{"compound": "LuWAs₃", "space_group": "No. 167", "system": "external pressure of 2 GPa", "method": "DFT-PBEsol", "volume [Å³ per atom]": 20.3}
{"compound": "ordered Ge₀.₆₂₅Si₀.₃₇₅", "space_group": "No. 8", "system": "under biaxial strain of +3% in the (001) plane, other dimensions fixed", "method": "Tersoff (force field)", "energy relative to the unstrained cell [meV/atom]": 23.08, "mean in-plane stress, positive in tension [GPa]": 5.344}
{"compound": "Ba₄Zn₂AsPBi₂", "space_group": "No. 8", "system": "biaxial ε∥ = +3%, (001) plane", "method": "HSE06@PBE", "theoretical smallest direct gap [eV]": 0.850}
{"compound": "KMnPdF₅", "space_group": "No. 74", "method": "PBE+U", "theoretical gap between filled and empty bands at the mesh's k-points, which can be wider than the band gap (0 if under 0.1 eV) [eV]": 0.52}
{"compound": "Ag4TeO5", "space_group": "P-1", "method": "revPBE+D3(BJ)", "remark": "doubtful: the gap is so narrow that the bands may be crossed or inverted", "theoretical smallest direct gap [eV]": 0.194}
{"compound": "YSc₂Al₂N₅", "space_group": "No. 160", "method": "HSEsol", "theoretical smallest direct gap [eV]": 2.355}
{"compound": "ordered In₀.₅Ga₀.₅Sb", "space_group": "No. 156", "system": "biaxial ε∥ = -1%, (0001) plane", "method": "DFT-PBEsol", "lattice constant a [Å]": 4.398, "lattice constant c [Å]": 7.375, "density [g/cm³]": 5.753, "mean distance to the nearest neighbour [Å]": 2.683, "shortest distance from In to its first shell of neighbours [Å]": 2.754, "longest distance from In to its first shell of neighbours [Å]": 2.809}
{"compound": "PbZn₅S₆", "space_group": "No. 156", "method": "DFT-PBEsol", "hole mass (harmonic mean over directions) [m_e]": 0.536}
{"compound": "Rh2Sb", "space_group": "Fm-3m", "method": "DFT-r2SCAN", "formation energy [eV per atom]": -0.38}
{"compound": "Sc₂YGaAs₄", "space_group": "No. 47", "system": "external pressure of 5 GPa", "method": "DFT-PBEsol", "density of states within about 0.2 eV of the Fermi level [states/eV per atom]": 0.215}
{"compound": "ZrTi₂VC₄", "space_group": "No. 47", "method": "DFT-r2SCAN", "remark": "doubtful: it includes the strain energy of another functional's geometry", "formation energy [eV per atom]": -0.85}
{"compound": "BaSrIn2O5", "space_group": "Cc", "system": "+1.5% uniaxial strain along [100]", "method": "PBEsol+D3", "remark": "doubtful", "hole mass (harmonic mean over directions) [m_e]": 0.777}
{"compound": "SiGe", "space_group": "R-3m", "system": "+1% biaxial strain in the (0001) plane", "method": "DFT-PBE", "lattice constant a [Å]": 4.006, "lattice constant c [Å]": 19.39, "density [g/cm³]": 3.724, "mean distance to the nearest neighbour [Å]": 2.430, "shortest distance from Si to its first shell of neighbours [Å]": 2.427, "longest distance from Si to its first shell of neighbours [Å]": 2.433}
{"compound": "glaserite-type K₃NaSe₂O₈", "space_group": "No. 164", "system": "+3% strain along [1-100], no Poisson relaxation", "method": "DFT-r2SCAN", "energy relative to the unstrained cell [meV/atom]": 2.547, "uniaxial stress, positive in tension [GPa]": 1.650}
{"compound": "hexagonal close-packed platinum", "method": "MACE-MPA-0 (machine-learned potential)", "energy relative to the fcc structure [meV/atom]": 69.02}
{"compound": "RhPd₂", "space_group": "No. 12", "system": "-0.75% [100] uniaxial strain", "method": "DFT-PBE", "lattice constant a [Å]": 14.17, "lattice constant b [Å]": 2.784, "lattice constant c [Å]": 4.770, "density [g/cm³]": 11.78, "mean distance to the nearest neighbour [Å]": 2.708, "shortest distance from Rh to its first shell of neighbours [Å]": 2.665}
{"compound": "cubic sodium antimonide", "lab value": "Na3Sb (α, P63/mmc): band gap 1.1 eV", "method": "DFT-HSE06", "theoretical smallest direct gap [eV]": 1.126}
{"compound": "hcp gold", "system": "under biaxial strain of +1% in the (11-20) plane, other dimensions fixed", "method": "DFT-PBE", "remark": "doubtful", "density of states within about 0.2 eV of the Fermi level [states/eV per atom]": 0.313}
{"compound": "RuPtIr4Si6", "space_group": "I-42m", "system": "on the lattice of RuPtNi4Si6", "method": "DFT-PBE", "theoretical band gap [eV]": 0.00}
{"compound": "HfVSe₄", "system": "isolated sheet, uniaxial Δa/a0 = +1%, with a the shortest lattice vector", "method": "DFT-PBEsol", "lattice constant a [Å]": 3.549, "lattice constant b [Å]": 6.091, "mean distance to the nearest neighbour [Å]": 2.542, "height between the outermost atoms [Å]": 3.215, "shortest distance from Hf to its first shell of neighbours [Å]": 2.627, "longest distance from Hf to its first shell of neighbours [Å]": 2.630}
{"compound": "Mo4SSeTe6", "system": "sheet, +3% biaxial strain in its plane", "method": "DFT-r2SCAN", "density of states within about 0.2 eV of the Fermi level [states/eV per atom]": 0.266}
{"compound": "SiIn", "space_group": "No. 119", "system": "external pressure of 1.5 GPa", "method": "DFT-PBEsol", "volume [Å³ per atom]": 20.2}
{"compound": "Na₂CuInP₂", "space_group": "No. 115", "method": "PET-OMAD-S (machine-learned potential)", "volume [Å³ per atom]": 19.5}
{"compound": "Ag2CuIn", "space_group": "P3m1", "system": "+1.5% biaxial strain in the (0001) plane", "method": "PET-MAD-S 1.6 (machine-learned potential)", "volume [Å³ per atom]": 17.7}